- MgPt2Sb2Y in P-4m2: TPSS (remark: doubtful: it includes the strain energy of another functional's geometry) E_mix (ref. MgPtSb and YPtSb, both F-43m) 29.54 meV atom⁻¹
- Cs4GeS6Si in Cm, at 4 GPa: PBEsol (remark: without LO-TO splitting) top zone-centre optical mode 594 cm⁻¹
- AlCuMn in P4/nmm: HSE12 near-Fermi-level density of states (DOS, window half-width ≈ 0.2 eV) 0.377 states/eV per atom
- PtZn2 in P-3m1: r2SCAN (remark: without LO-TO splitting) top zone-centre optical mode 206 cm⁻¹
- ClCoO6Sr in P312: LDA+U effective mass of electrons 1.03 m_e
- Br3Ca3P in Pm-3m: PBEsol ΔHf -1.9 eV atom⁻¹
- Mn2Zr in I4/mmm, on the lattice of VMn2: HSE06 minimum optical phonon frequency ω_min at the Γ point (imaginary modes negative) 236.2 cm⁻¹
- La3SbTe2 in Immm: HSE06 computed bandgap energy 0.0 eV